Simulation summary

| Formula | Space group | Theory | Result |
|---|---|---|---|
| BaH$_{4}$Mg | Cmcm | a symmetry test for piezoelectricity | absolute c-axis piezoelectric strain coefficient d$_{33}$ 0.0 pC/N; maximum thickness-mode coupling k_t² for longitudinal bulk acoustic waves 0.0 %; maximum longitudinal piezoelectric coefficient d$_{33}$ 0.0 pC/N; highest longitudinal piezoelectric stress constant 0.00 C m⁻²; maximum longitudinal piezoelectric voltage coefficient 0 mV m/N; d$_{h}$ 0.0 pC/N |
| BeTiO3 | Pmc21 | r2SCAN, for one domain at 0 K | absolute c-axis piezoelectric strain coefficient d$_{33}$ 3.8 pC/N |
| Ba$_{2}$Br$_{3}$CaCl$_{3}$ | P$\bar{6}$2m | r2SCAN+rVV10, for one domain at 0 K | absolute c-axis piezoelectric strain coefficient d$_{33}$ 0.0 pC/N |
| wurtzite BeS | P63mc | r2SCAN, for one domain at 0 K | absolute c-axis piezoelectric strain coefficient d$_{33}$ 1.5 pC/N |
| CASN (CaAlSiN$_{3}$) | Cc | r2SCAN, for one domain at 0 K | absolute c-axis piezoelectric strain coefficient d$_{33}$ 1.7 pC/N |
| BaMgAsH | P3m1 | r2SCAN, for one domain at 0 K | absolute c-axis piezoelectric strain coefficient d$_{33}$ 27.0 pC/N |
| Na$_{2}$SO$_{4}$·H$_{2}$O | Pmn2$_{1}$ | PBEsol, for one domain at 0 K | absolute c-axis piezoelectric strain coefficient d$_{33}$ 9.4 pC/N |
| rhombohedral perovskite cesium germanium trichloride | - | r2SCAN+rVV10, for one domain at 0 K | absolute c-axis piezoelectric strain coefficient d$_{33}$ 13.4 pC/N |